Task: estimate the GGA-PBE result for PRuSc [P-62m] (biaxial ε_∥ = -2%, (0001) plane).
Answer: calculated band gap 0.00 eV

Q: What does HSE06 give for β-silicon nitride [P6_3/m] (relaxed from P63/m)?
A: The calculated smallest direct gap is 6.004 eV.
Experimentally, Si3N4 (γ, spinel, Fd-3m) has a band gap of 5.05 eV (direct).

Task: estimate the PET-MAD-S 1.6 (machine-learned potential) result for BAlP2 [P3m1].
Answer: bulk modulus 96 GPa

Q: What does HSE06@PBE give for As2Ca2OSr2 [Imm2]?
A: The calculated band gap is 1.91 eV.

Task: estimate the LDA result for AsBrNaY [R3m] (under an applied pressure of 8 GPa) (remark: without LO-TO splitting).
Answer: highest zone-center phonon 236 cm⁻¹

Task: estimate the AM05 result for Cu5Co3 [P-6m2].
Answer: density of states within about 0.2 eV of the Fermi level 1.340 states/eV per atom, spin polarisation near the Fermi level -76.35 % and largest spin moment on one atom 1.650 μB

Task: estimate the GGA-PBE result for GeO8Ti3 [P2/m].
Answer: bulk modulus 206 GPa

Task: estimate the GW (G₀W₀@PBE) result for Cu2ClI [P3m1].
Answer: calculated band gap 1.07 eV

Task: estimate the HSE06@PBE result for Ba3S5Sn [I4/mcm] (biaxial ε_∥ = +3%, (001) plane).
Answer: calculated smallest direct gap 2.730 eV

Task: estimate the GGA-PBEsol result for rubidium aluminate (RbAlO2) [Fd-3m].
Answer: calculated smallest direct gap 3.319 eV

Q: What does MACE-MPA-0 (machine-learned potential) give for Br3CuPRb4 [P-6m2] (under an applied pressure of 1 GPa)?
A: The volume is 39.7 Å³ per atom.

Q: What does r²SCAN give for FeNi6Pt [P4/mmm] (remark: doubtful: it includes the strain energy of another functional's geometry)?
A: The formation energy is -0.09 eV per atom.

Task: estimate the HSE03 result for a 2D sheet of AsMn2O6P (remark: not the ground state).
Answer: magnetic moment 1.00 μB per atom

Q: What does rigid-ion Morse (force field) give for ordered CaZr0.5Ti0.5O3 [Fm-3m]?
A: The volume is 12.6 Å³ per atom.

Q: What does GGA-PBEsol give for CdCu2O4Sn [C2/m] (biaxial ε_∥ = -3.6%, (100) plane)?
A: The lattice constant a is 11.96 Å, the lattice constant b is 3.141 Å, the lattice constant c is 5.699 Å, the density is 6.625 g/cm³, the mean distance to the nearest neighbour is 1.910 Å and the shortest distance from Sn to its first shell of neighbours is 2.035 Å.

Task: estimate the SCAN result for ordered Mg0.25Hg0.75Se0.25Te0.75 [P4/mmm] (remark: doubtful: it includes the strain energy of another functional's geometry).
Answer: formation energy -0.26 eV per atom